DFT results

* NbGa$_{3}$(100) surface in I4/mmm, tetragonal, 5.7 Å film: DFT (PBE) electron work function 4.38 eV
* γ-zirconium monohydride(101) surface, 5.4 Å film: DFT (PBEsol) electron work function 3.96 eV